[r2SCAN+rVV10] AlN(10-10), with one NH2 on each top Al and one H on each top N, after adsorbing 4.3 HF per nm², lateral cell area of 0.93 nm² (remark: from a provisional projection): average ICOHP of the F-Al bonds for added F coordinated to 1 Al = -7.04 eV, mean F-Al bond order (ICOBI) for added F bonded to 1 Al = 0.55
[r2SCAN+rVV10] rearranged configuration of F-bearing a-Al2O3 after F-for-O substitution (2.7 O nm⁻², 2 F per O), lateral cell area of 1.11 nm² (remark: from a provisional projection; one patch of a glass that a learned potential made): average ICOHP of the F-Al bonds for added F coordinated to 2 Al = -4.99 eV, mean F-Al bond order (ICOBI) for added F bonded to 2 Al = 0.37